{"formula": "MgZnO2", "sg": "P3m1", "xc": "rigid-ion Morse (force field)", "volume [Å³ per atom]": 11.8}